Relaxed structures from a DFT study of interstitial O near the interface of SiO2 on the polar faces of 4H-SiC (model 3)

They can include metastable forms and reference structures, such as a clean host or a free molecule. Learned potentials proposed many of the starting structures, and made any amorphous part.

A periodic cell (C91H8O63Si119, charge +2), relaxed in r2SCAN:
281
Lattice="11.0972 0 0 -0.4268 11.089 0 -0.2774 0.1456 26.3739" pbc="T T T"
C 4.119 4.502 0.584
C 3.267 7.495 0.574
C 0.027 0.052 0.735
C 8.024 0.789 0.659
C 5.024 1.532 0.68
C 1.959 2.169 0.718
C 10.125 3.01 0.715
C 7.132 3.767 0.663
C 1.152 5.218 0.725
C 6.304 6.712 0.744
C 5.503 9.65 0.663
C 9.291 5.968 0.778
C 0.325 8.175 0.771
C 8.5 8.982 0.797
C 2.413 10.427 0.813
Si 3.716 2.766 1.218
Si 2.862 5.746 1.248
Si 9.751 1.266 1.264
Si 6.733 2.034 1.292
Si 0.708 3.506 1.329
Si 8.836 4.247 1.309
Si 5.843 4.986 1.286
Si 8.016 7.207 1.327
Si 5.003 7.948 1.285
Si 4.191 10.893 1.271
Si -0.117 6.458 1.353
Si 2.014 8.656 1.362
Si 10.211 9.445 1.393
Si 7.162 10.19 1.355
Si 1.594 0.543 1.618
C 3.715 2.762 3.149
C 9.723 1.276 3.19
C 6.72 2.022 3.187
C 0.744 3.496 3.214
C 8.85 4.236 3.204
C 5.853 4.981 3.181
C 2.879 5.733 3.164
C -0.102 6.46 3.236
C 8.01 7.217 3.216
C 5.003 7.943 3.185
C 2.033 8.673 3.246
C 7.16 10.163 3.229
C 4.163 10.892 3.187
C 10.169 9.426 3.27
C 1.606 0.545 3.401
Si 6.293 0.301 3.839
Si 8.428 2.512 3.83
Si 5.431 3.259 3.809
Si 2.454 4.006 3.819
Si 7.567 5.478 3.828
Si 4.578 6.219 3.821
Si 6.714 8.435 3.84
Si 3.339 1.052 3.876
Si 0.298 1.796 3.902
Si 10.554 4.74 3.852
Si 1.604 6.946 3.86
Si 9.715 7.697 3.87
Si 3.738 9.173 3.85
Si 0.755 9.887 3.941
Si 8.867 10.654 3.866
C 6.295 0.294 5.734
C 8.43 2.512 5.729
C 5.436 3.255 5.711
C 2.457 4 5.724
C 10.568 4.739 5.745
C 7.572 5.476 5.725
C 4.582 6.218 5.719
C 6.717 8.429 5.735
C 3.735 9.174 5.747
C 3.323 1.046 5.764
C 0.314 1.788 5.78
C 1.607 6.952 5.752
C 9.714 7.695 5.76
C 0.754 9.902 5.811
C 8.862 10.647 5.759
Si 6.718 2.019 6.35
Si 5.861 4.983 6.345
Si 1.607 0.552 6.405
Si 9.707 1.284 6.384
Si 3.737 2.771 6.368
Si 0.754 3.513 6.384
Si 8.859 4.242 6.354
Si 2.886 5.72 6.37
Si -0.098 6.465 6.384
Si 8.003 7.2 6.365
Si 5.011 7.936 6.367
Si 2.038 8.669 6.405
Si 10.138 9.415 6.412
Si 7.151 10.149 6.372
Si 4.167 10.893 6.38
C 6.713 2.018 8.234
C 8.865 4.248 8.236
C 5.855 4.986 8.232
C 8.006 7.204 8.248
C 1.597 0.555 8.299
C 9.709 1.281 8.259
C 3.726 2.772 8.25
C 0.755 3.513 8.273
C 2.877 5.725 8.259
C -0.097 6.476 8.272
C 5.005 7.937 8.255
C 2.029 8.677 8.291
C 10.136 9.421 8.301
C 7.149 10.143 8.262
C 4.156 10.894 8.263
Si 7.149 3.751 8.839
Si 10.982 0.057 8.94
Si 8.006 0.782 8.879
Si 4.998 1.534 8.883
Si 2.036 2.281 8.929
Si 10.142 3.001 8.884
Si 4.148 4.484 8.892
Si 1.176 5.238 8.914
Si 9.295 5.98 8.884
Si 6.303 6.711 8.872
Si 3.305 7.438 8.918
Si 0.325 8.195 8.945
Si 8.436 8.915 8.927
Si 5.438 9.659 8.895
Si 2.454 10.401 8.921
C 7.148 3.756 10.7
C 6.307 6.717 10.748
C 10.97 0.067 10.848
C 8.001 0.776 10.756
C 4.983 1.539 10.768
C 2.033 2.288 10.837
C 10.139 2.994 10.762
C 4.134 4.488 10.783
C 1.167 5.245 10.808
C 9.307 5.987 10.767
C 3.293 7.438 10.817
C 8.441 8.907 10.837
C 5.43 9.659 10.781
C 2.446 10.409 10.811
C 0.326 8.214 10.858
Si 6.708 2.029 11.307
Si 8.861 4.253 11.318
Si 5.859 4.991 11.319
Si 0.725 3.524 11.429
Si 5.01 7.926 11.4
Si 7.14 10.145 11.41
Si 4.151 10.903 11.421
Si 1.592 0.557 11.454
Si 9.664 1.304 11.469
Si 3.744 2.783 11.495
Si 2.864 5.715 11.47
Si -0.097 6.486 11.469
Si 8.008 7.163 11.451
Si 2.041 8.698 11.488
Si 10.131 9.44 11.524
C 6.708 2.003 13.115
C 8.888 4.257 13.131
C 5.845 4.99 13.132
C 1.59 0.57 13.324
C 0.699 3.532 13.304
C 5.021 7.889 13.267
C 7.131 10.118 13.279
C 4.167 10.901 13.311
C 9.63 1.317 13.421
C 2.865 5.7 13.398
C -0.068 6.497 13.379
C 8.017 7.113 13.374
C 2.077 8.717 13.403
C 3.77 2.788 13.487
C 10.138 9.458 13.471
Si 6.308 0.342 13.805
Si 0.278 1.807 13.898
Si 8.268 2.672 13.895
Si 5.633 3.311 13.922
Si 10.487 4.78 13.892
Si 7.521 5.274 13.902
Si 4.62 6.152 13.875
Si 6.726 8.36 13.869
Si 3.31 1.029 13.974
Si 2.378 3.981 14.038
Si 1.651 7.003 14.033
Si 9.704 7.689 14.03
Si 3.84 9.166 13.975
Si 8.769 10.665 14.032
Si 0.792 9.959 14.054
C 7.149 3.75 15.13
O 6.438 0.56 15.414
O 0.364 1.87 15.514
O 10.102 4.896 15.494
O 4.816 5.935 15.481
H 9.698 7.671 15.51
O 6.671 8.245 15.488
O 3.229 0.859 15.601
O 4.205 9.153 15.598
O 2.022 3.893 15.668
O 1.82 7.192 15.656
O 1.009 10.066 15.703
O 8.443 10.657 15.656
H 7.155 3.749 16.215
Si 5.515 8.743 16.519
Si 7.097 11.093 16.486
Si 1.088 2.862 16.569
Si 1.916 11.062 16.637
Si 10.418 4.96 17.084
Si 4.678 6.031 17.089
Si 1.856 6.746 17.218
O 6.275 9.943 17.298
O -0.117 3.493 17.446
O 0.529 5.925 17.436
O 7.917 1.194 17.474
O 3.145 5.831 17.504
O 5.156 7.528 17.515
O 1.295 0.868 17.613
O 2.112 2.129 17.637
O 5.514 4.863 17.794
O 2.867 10.455 17.782
O 9.263 5.577 18.03
O 1.839 7.845 18.398
Si 7.618 1.673 18.97
O 7.064 3.188 18.99
Si 5.749 4.105 19.204
O 10.527 7.675 19.427
Si 2.647 10.512 19.404
Si 9.628 6.311 19.463
O 4.499 3.177 19.632
O 6.548 0.688 19.703
Si 0.936 8.229 19.704
O 9.015 1.617 19.785
O 1.208 9.832 19.802
O 3.875 9.591 19.933
O 3.133 0.917 20.037
O 8.205 6.721 20.079
O 6.017 5.22 20.338
O 10.429 5.185 20.333
O 5.899 7.87 20.544
Si 3.875 2.173 20.748
Si 6.787 6.554 20.817
Si 4.804 8.935 21.072
O 1.386 7.626 21.153
Si 6.298 0.608 21.317
Si 9.069 1.705 21.388
O 5.048 1.556 21.689
O 2.929 3.036 21.734
O 9.425 3.204 21.832
Si 10.371 4.508 21.8
O 5.601 10.168 21.784
O 10.147 0.674 22.007
O 7.629 1.237 21.999
O 2.821 5.698 22.088
O 3.834 8.135 22.084
Si 2.486 7.274 22.284
O 0.709 4.151 22.427
O 7.098 6.365 22.404
Si 2.311 4.247 22.595
O 9.668 5.584 22.764
O 8.725 9.639 23.247
Si 8.279 5.993 23.428
Si 9.495 11.055 23.426
O 2.011 7.589 23.851
O -0.131 10.992 24.11
O 2.72 4.181 24.19
O 8.671 7.276 24.319
Si 8.052 8.735 24.406
O 9.047 0.826 24.477
O 7.823 4.899 24.509
O 6.445 8.613 24.525
O 5.302 4.157 24.595
O 7.142 2.429 24.659
O 3.944 9.129 24.689
O 5.962 11.105 24.658
O 4.087 6.417 24.758
Si 3.165 7.735 25.022
Si 3.925 4.829 25.075
Si 7.597 0.991 25.169
Si 6.777 3.885 25.174
Si 5.381 9.678 25.171
Si 0.796 0.385 25.546
O 1.378 1.958 25.706
O 8.536 9.437 25.782
O 1.76 10.592 25.79
H 4.757 1.659 25.954
H 9.878 3.181 25.99
H 0.82 5.354 26
H 6.046 6.859 26.022
H 0.042 8.329 26.047
H 9.044 6.13 26.063

A periodic cell (C91H8O63Si119), relaxed in HSE06:
281
Lattice="11.0972 0 0 -0.4268 11.089 0 -0.2774 0.1456 26.3739" pbc="T T T"
C 4.118 4.503 0.623
C 3.274 7.491 0.592
C 8.032 0.797 0.679
C 5.027 1.534 0.711
C 10.127 3.022 0.74
C 7.13 3.771 0.69
C 5.506 9.654 0.685
C 0.036 0.063 0.756
C 1.954 2.191 0.757
C 1.151 5.229 0.756
C 9.294 5.976 0.799
C 6.311 6.718 0.771
C 0.331 8.181 0.8
C 8.511 8.987 0.821
C 2.409 10.421 0.838
Si 3.711 2.759 1.249
Si 9.77 1.273 1.285
Si 6.735 2.034 1.32
Si 0.724 3.506 1.348
Si 8.845 4.251 1.33
Si 5.846 4.99 1.315
Si 2.863 5.749 1.275
Si 5.01 7.949 1.307
Si 4.185 10.893 1.289
Si -0.108 6.465 1.377
Si 8.027 7.213 1.356
Si 2.028 8.667 1.377
Si 10.227 9.455 1.415
Si 7.175 10.191 1.372
Si 1.623 0.553 1.629
C 9.728 1.284 3.207
C 6.727 2.029 3.206
C 3.72 2.769 3.172
C 0.745 3.507 3.238
C 8.853 4.245 3.223
C 5.858 4.989 3.202
C 2.882 5.74 3.183
C 8.016 7.224 3.239
C 5.008 7.949 3.202
C 7.166 10.17 3.244
C 4.167 10.896 3.202
C -0.1 6.468 3.258
C 2.038 8.675 3.263
C 10.175 9.435 3.29
C 1.612 0.552 3.418
Si 6.301 0.305 3.849
Si 8.439 2.518 3.843
Si 5.436 3.263 3.823
Si 2.456 4.011 3.832
Si 7.576 5.483 3.843
Si 4.582 6.224 3.834
Si 3.343 1.056 3.888
Si 0.309 1.802 3.912
Si 10.563 4.745 3.866
Si 1.608 6.953 3.873
Si 9.725 7.706 3.885
Si 6.723 8.44 3.851
Si 3.741 9.176 3.861
Si 0.766 9.895 3.948
Si 8.879 10.662 3.878
C 6.303 0.301 5.74
C 8.439 2.521 5.741
C 5.443 3.264 5.72
C 2.46 4.01 5.732
C 7.58 5.484 5.738
C 4.586 6.224 5.728
C 6.723 8.436 5.743
C 3.328 1.054 5.771
C 0.319 1.798 5.791
C 10.572 4.75 5.759
C 1.61 6.96 5.763
C 9.721 7.706 5.775
C 3.738 9.18 5.752
C 0.76 9.911 5.819
C 8.871 10.658 5.77
Si 6.725 2.03 6.349
Si 5.867 4.992 6.346
Si 1.609 0.563 6.405
Si 9.714 1.294 6.393
Si 3.74 2.784 6.363
Si 0.756 3.524 6.388
Si 8.866 4.251 6.363
Si 2.886 5.73 6.373
Si -0.095 6.475 6.393
Si 8.01 7.209 6.37
Si 5.014 7.943 6.365
Si 2.039 8.678 6.406
Si 10.145 9.426 6.418
Si 7.159 10.157 6.371
Si 4.172 10.901 6.374
C 6.723 2.026 8.23
C 3.732 2.784 8.239
C 8.877 4.255 8.247
C 5.866 4.995 8.229
C 5.011 7.941 8.248
C 4.163 10.898 8.248
C 1.604 0.566 8.298
C 9.717 1.291 8.272
C 0.761 3.524 8.277
C 2.881 5.735 8.262
C -0.09 6.485 8.283
C 8.019 7.211 8.253
C 2.031 8.684 8.29
C 10.148 9.432 8.311
C 7.161 10.149 8.258
Si 7.158 3.762 8.831
Si 10.99 0.07 8.944
Si 8.008 0.789 8.869
Si 4.999 1.544 8.851
Si 2.042 2.296 8.913
Si 10.152 3.011 8.892
Si 4.155 4.5 8.874
Si 1.179 5.249 8.916
Si 9.302 5.986 8.889
Si 6.311 6.723 8.859
Si 3.307 7.453 8.909
Si 8.447 8.924 8.924
Si 5.446 9.664 8.868
Si 2.459 10.41 8.901
Si 0.329 8.204 8.952
C 7.995 0.775 10.746
C 4.98 1.542 10.721
C 7.162 3.765 10.692
C 6.32 6.73 10.733
C 5.44 9.654 10.743
C 2.049 2.305 10.817
C 10.161 3.002 10.783
C 4.147 4.506 10.761
C 1.176 5.253 10.816
C 9.32 5.988 10.777
C 3.295 7.458 10.808
C 8.461 8.914 10.837
C 2.458 10.416 10.783
C -0.109 0.083 10.865
C 0.332 8.218 10.875
Si 6.697 2.033 11.256
Si 8.879 4.251 11.321
Si 5.874 5.003 11.287
Si 1.629 0.573 11.418
Si 3.763 2.796 11.443
Si 0.76 3.527 11.431
Si 2.88 5.734 11.441
Si 8.024 7.167 11.436
Si 5.019 7.93 11.371
Si 7.143 10.131 11.378
Si 4.175 10.898 11.359
Si 9.656 1.304 11.458
Si -0.086 6.484 11.482
Si 2.046 8.721 11.482
Si 10.152 9.453 11.532
C 6.61 2.02 13.049
C 8.904 4.239 13.146
C 5.853 5.018 13.098
C 5.011 7.89 13.242
C 7.078 10.053 13.242
C 4.216 10.881 13.232
C 1.725 0.588 13.275
C 0.795 3.577 13.331
C 9.299 1.247 13.388
C 3.792 2.821 13.419
C 2.889 5.753 13.365
C -0.061 6.486 13.421
C 8.027 7.112 13.36
C 2.071 8.768 13.411
C 10.155 9.498 13.495
Si 6.323 0.335 13.745
Si 8.133 2.674 13.83
Si 4.633 6.172 13.841
Si 6.707 8.326 13.833
Si 3.45 1.034 13.891
Si 5.599 3.338 13.854
Si 10.514 4.734 13.917
Si 7.528 5.274 13.871
Si 3.85 9.178 13.94
Si 0.701 1.891 14.02
Si 2.494 4.052 14.01
Si 1.673 7.046 14.018
Si 9.713 7.701 14.024
Si 8.67 10.582 13.996
Si 0.828 10.059 14.108
O 10.312 1.432 14.368
C 7.086 3.744 15.082
O 6.481 0.576 15.354
O 3.583 0.843 15.506
O 10.191 4.675 15.541
O 4.792 5.936 15.458
H 9.674 7.663 15.505
O 6.674 8.208 15.458
O 1.088 1.887 15.578
O 1.932 7.307 15.629
O 4.228 9.16 15.562
O 8.409 10.572 15.634
O 2.38 4.017 15.687
O 1.079 10.393 15.735
H 7.104 3.712 16.165
Si 7.087 11.069 16.442
Si 5.519 8.721 16.469
Si 2.491 0.369 16.604
Si 1.608 2.941 16.666
Si 10.613 4.894 17.081
Si 4.638 6.031 17.056
O 0.457 6.152 17.246
Si 1.863 6.863 17.182
O 6.25 9.933 17.255
O 7.916 1.149 17.463
O 2.327 1.785 17.529
O 0.416 3.614 17.521
O 3.106 5.899 17.52
O 5.158 7.514 17.48
O 5.419 4.833 17.785
O 2.649 10.56 17.819
O 9.427 5.33 18.095
O 1.826 7.882 18.431
Si 7.585 1.647 18.943
O 6.99 3.146 18.944
Si 5.689 4.074 19.185
O 10.524 7.594 19.443
Si 2.563 10.519 19.431
Si 9.658 6.207 19.47
O 6.525 0.663 19.682
O 4.446 3.152 19.654
Si 0.908 8.213 19.735
O 8.976 1.618 19.774
O 3.816 9.58 19.894
O 1.139 9.822 19.865
O 8.183 6.627 19.955
O 3.068 0.892 20.138
O 5.989 5.193 20.309
O 10.446 5.165 20.439
O 5.892 7.846 20.484
Si 3.845 2.154 20.792
Si 6.785 6.525 20.75
Si 4.775 8.902 21.007
O 1.37 7.614 21.177
Si 6.278 0.575 21.291
Si 9.047 1.666 21.382
O 5.048 1.534 21.684
O 5.571 10.131 21.721
O 2.934 3.026 21.795
O 9.41 3.155 21.84
Si 10.361 4.45 21.879
O 10.125 0.641 21.998
O 7.608 1.192 21.974
O 3.833 8.085 22.025
O 2.767 5.672 22.11
O 7.144 6.36 22.323
Si 2.478 7.257 22.3
O 0.695 4.079 22.492
Si 2.294 4.226 22.656
O 9.648 5.495 22.859
O 8.77 9.633 23.276
Si 8.246 5.987 23.433
Si 9.509 11.063 23.451
O 2.041 7.595 23.861
O -0.121 11.056 24.124
O 2.7 4.186 24.237
O 8.661 7.279 24.287
Si 8.073 8.744 24.432
O 9.024 0.821 24.47
O 7.703 4.952 24.515
O 6.468 8.643 24.536
O 5.256 4.09 24.638
O 7.171 2.447 24.676
O 3.977 9.105 24.694
O 5.954 11.121 24.686
O 4.087 6.394 24.774
Si 3.912 4.816 25.131
Si 3.185 7.726 25.055
Si 7.595 1.001 25.2
Si 6.743 3.879 25.214
Si 5.392 9.685 25.205
Si 0.823 0.409 25.577
O 1.364 1.978 25.732
O 8.559 9.412 25.811
O 1.744 10.567 25.805
H 4.756 1.665 25.987
H 9.885 3.19 26.017
H 0.82 5.367 26.032
H 9.046 6.141 26.084
H 6.055 6.862 26.051
H 0.051 8.338 26.077

A periodic cell (C91H8O63Si119, charge -1, net moment 1 μB), relaxed in HSE06:
281
Lattice="11.0972 0 0 -0.4268 11.089 0 -0.2774 0.1456 26.3739" pbc="T T T"
C 4.11 4.499 0.606
C 3.269 7.488 0.593
C 8.027 0.794 0.679
C 5.022 1.529 0.706
C 10.123 3.017 0.735
C 7.124 3.769 0.682
C 1.147 5.224 0.75
C 5.503 9.651 0.689
C 0.032 0.059 0.753
C 1.95 2.186 0.751
C 9.29 5.972 0.793
C 6.306 6.714 0.766
C 0.328 8.176 0.795
C 8.507 8.983 0.816
C 2.404 10.416 0.833
Si 3.707 2.756 1.24
Si 9.766 1.268 1.281
Si 6.731 2.032 1.314
Si 0.72 3.501 1.343
Si 8.84 4.247 1.323
Si 5.838 4.985 1.305
Si 2.859 5.744 1.269
Si 5.005 7.944 1.305
Si 4.181 10.888 1.287
Si -0.111 6.459 1.37
Si 8.023 7.208 1.35
Si 2.024 8.662 1.375
Si 10.224 9.449 1.41
Si 7.172 10.186 1.371
Si 1.619 0.547 1.624
C 9.727 1.276 3.202
C 6.724 2.022 3.2
C 3.718 2.762 3.165
C 0.743 3.499 3.232
C 8.85 4.237 3.215
C 5.854 4.981 3.194
C 2.881 5.731 3.178
C 8.013 7.217 3.232
C 5.006 7.942 3.2
C 7.164 10.163 3.241
C 4.164 10.888 3.199
C -0.102 6.46 3.252
C 2.037 8.667 3.26
C 10.174 9.427 3.284
C 1.611 0.544 3.412
Si 6.298 0.297 3.847
Si 8.437 2.509 3.837
Si 5.433 3.256 3.819
Si 2.455 4.002 3.829
Si 7.572 5.475 3.836
Si 4.58 6.215 3.831
Si 6.72 8.432 3.849
Si 3.341 1.048 3.886
Si 0.308 1.793 3.908
Si 10.561 4.736 3.861
Si 1.607 6.944 3.87
Si 9.723 7.697 3.88
Si 3.74 9.168 3.861
Si 0.765 9.886 3.945
Si 8.877 10.652 3.874
C 6.301 0.291 5.737
C 8.438 2.509 5.731
C 5.443 3.252 5.715
C 2.462 3.998 5.728
C 7.578 5.472 5.729
C 4.587 6.213 5.724
C 6.722 8.425 5.738
C 3.329 1.042 5.768
C 0.321 1.785 5.783
C 10.572 4.737 5.75
C 1.611 6.948 5.758
C 9.72 7.693 5.766
C 3.739 9.17 5.752
C 0.761 9.898 5.814
C 8.87 10.645 5.762
Si 6.726 2.019 6.347
Si 5.867 4.98 6.346
Si 1.611 0.55 6.404
Si 9.714 1.282 6.384
Si 3.742 2.771 6.366
Si 0.758 3.511 6.384
Si 8.864 4.24 6.356
Si 2.888 5.718 6.372
Si -0.095 6.462 6.387
Si 8.009 7.197 6.366
Si 5.015 7.932 6.368
Si 2.041 8.666 6.408
Si 10.144 9.412 6.413
Si 7.158 10.145 6.369
Si 4.172 10.89 6.38
C 6.727 2.012 8.225
C 3.737 2.767 8.241
C 8.876 4.242 8.232
C 5.867 4.979 8.226
C 8.017 7.197 8.243
C 5.013 7.927 8.25
C 1.607 0.548 8.291
C 9.721 1.275 8.254
C 0.764 3.508 8.267
C 2.885 5.719 8.256
C -0.088 6.47 8.271
C 2.037 8.669 8.29
C 10.148 9.415 8.298
C 7.162 10.134 8.251
C 4.165 10.884 8.255
Si 7.161 3.747 8.832
Si 10.992 0.052 8.933
Si 8.015 0.775 8.862
Si 5.009 1.53 8.862
Si 2.044 2.277 8.916
Si 10.15 2.997 8.876
Si 4.156 4.484 8.881
Si 1.183 5.234 8.909
Si 9.302 5.973 8.879
Si 6.312 6.706 8.862
Si 3.309 7.433 8.917
Si 0.332 8.19 8.945
Si 8.448 8.908 8.92
Si 5.45 9.65 8.877
Si 2.459 10.395 8.914
C 8.014 0.76 10.73
C 5.003 1.525 10.734
C 10.154 2.984 10.75
C 7.168 3.748 10.691
C 6.322 6.708 10.732
C -0.11 0.059 10.838
C 2.05 2.282 10.814
C 4.149 4.484 10.764
C 1.178 5.236 10.798
C 9.32 5.976 10.756
C 3.301 7.427 10.816
C 8.461 8.896 10.826
C 5.45 9.64 10.753
C 2.457 10.397 10.802
C 0.338 8.203 10.857
Si 6.729 2.012 11.273
Si 8.889 4.24 11.315
Si 5.877 4.979 11.296
Si 1.61 0.555 11.437
Si 9.676 1.288 11.44
Si 3.771 2.769 11.45
Si 0.745 3.511 11.411
Si 8.027 7.149 11.434
Si 5.027 7.909 11.378
Si 7.161 10.128 11.382
Si 4.178 10.881 11.373
Si 2.873 5.698 11.464
Si -0.085 6.47 11.462
Si 2.051 8.686 11.49
Si 10.154 9.431 11.518
C 6.726 1.986 13.076
C 8.922 4.251 13.13
C 5.858 4.986 13.106
C 5.03 7.873 13.243
C 4.2 10.871 13.241
C 1.614 0.588 13.314
C 0.724 3.52 13.277
C 7.147 10.098 13.25
C 9.625 1.301 13.371
C 3.815 2.77 13.399
C 2.865 5.676 13.403
C -0.064 6.483 13.36
C 8.029 7.1 13.351
C 2.082 8.709 13.42
C 10.161 9.458 13.472
Si 6.329 0.322 13.753
Si 4.625 6.133 13.847
Si 6.739 8.338 13.834
Si 3.377 1.017 13.886
Si 0.259 1.81 13.863
Si 8.287 2.657 13.856
Si 5.655 3.295 13.864
Si 10.53 4.759 13.928
Si 7.542 5.254 13.87
Si 3.855 9.152 13.938
Si 2.42 3.906 13.998
Si 1.635 6.979 14.041
Si 9.72 7.673 14.009
Si 8.781 10.655 14.001
Si 0.819 9.99 14.061
C 7.148 3.722 15.079
O 6.44 0.526 15.365
O 3.48 0.806 15.497
O 0.16 1.921 15.469
O 10.306 4.835 15.526
O 4.797 5.931 15.457
H 9.695 7.644 15.486
O 6.678 8.216 15.453
O 2.192 3.604 15.611
O 4.216 9.133 15.561
O 8.441 10.651 15.627
O 1.701 7.145 15.674
O 1.048 10.242 15.698
H 7.2 3.705 16.16
Si 7.085 11.068 16.444
Si 1.139 2.691 16.515
Si 5.518 8.709 16.472
Si 2.455 0.156 16.566
Si 4.61 6.03 17.053
Si 10.309 4.755 17.211
Si 1.718 6.684 17.245
O 1.805 1.444 17.293
O 6.274 9.909 17.254
O 7.855 1.159 17.452
O 9.114 3.604 17.512
O 3.081 5.843 17.468
O 5.131 7.514 17.48
O 0.324 3.524 17.569
O 0.42 5.88 17.551
O 5.439 4.859 17.771
O 2.778 10.529 17.794
O 9.232 5.869 17.97
O 1.783 7.834 18.404
Si 7.613 1.709 18.923
O 6.961 3.175 19.046
Si 5.695 4.149 19.193
Si 9.595 6.458 19.416
Si 2.621 10.58 19.404
O 10.49 7.824 19.512
O 6.552 0.708 19.68
O 4.413 3.276 19.658
Si 0.929 8.274 19.713
O 9 1.596 19.751
O 1.212 9.877 19.826
O 3.865 9.679 19.929
O 3.091 0.989 20.038
O 8.192 6.849 20.121
O 6.007 5.297 20.282
O 10.365 5.298 20.303
O 5.864 7.931 20.547
Si 3.838 2.236 20.757
Si 6.767 6.62 20.798
Si 4.788 9.012 21.065
O 1.4 7.67 21.163
Si 6.294 0.671 21.279
Si 9.071 1.718 21.346
O 5.038 1.613 21.652
O 9.497 3.205 21.743
Si 10.348 4.571 21.733
O 2.899 3.072 21.774
O 5.591 10.239 21.773
O 10.111 0.672 22.005
O 7.615 1.315 21.967
O 2.86 5.752 22.093
O 3.82 8.22 22.082
Si 2.498 7.324 22.29
O 0.701 4.285 22.372
O 7.036 6.383 22.39
Si 2.296 4.319 22.596
O 9.582 5.544 22.755
O 8.756 9.644 23.275
Si 8.211 5.999 23.413
Si 9.492 11.078 23.441
O 2.035 7.606 23.863
O -0.137 11.057 24.12
O 2.681 4.239 24.192
O 8.648 7.276 24.29
Si 8.067 8.745 24.426
O 9.015 0.827 24.477
O 7.729 4.935 24.508
O 6.461 8.648 24.54
O 5.253 4.11 24.625
O 7.145 2.443 24.679
O 3.965 9.12 24.713
O 5.943 11.124 24.695
O 4.093 6.413 24.781
Si 3.9 4.83 25.105
Si 3.176 7.735 25.054
Si 7.585 1.003 25.201
Si 6.74 3.886 25.201
Si 5.387 9.688 25.209
Si 0.814 0.407 25.57
O 1.358 1.975 25.726
O 8.557 9.411 25.808
O 1.735 10.564 25.801
H 4.753 1.658 25.982
H 9.881 3.184 26.012
H 0.818 5.36 26.026
H 6.047 6.862 26.046
H 9.041 6.137 26.077
H 0.05 8.333 26.073
